Computed values

Formula  Case  Method  Remark  Thermodynamic transition level (+2/+1) with respect to the valence band maximum of orthorhombic Hf0.5Zr0.5O2 [eV]  Thermodynamic transition level (+1/0) with respect to the valence band maximum of orthorhombic Hf0.5Zr0.5O2 [eV]
O vacancy near the o-Hf0.5Zr0.5O2(100)/a-SiO2 interface  depth into orthorhombic Hf0.5Zr0.5O2 from interface 1: 0.7 Å  TASK  one site in one model; the same calculation in HSE06 missed its lab check  3.89  4.46